Simulation summary

SSeTe2W2 in P3m1, neutral S vacancy defect (Vac_S), 24-site supercell, all Δμ = 0 relative to the elemental phases / r2SCAN+rVV10 / defect formation energy: 4.19 eV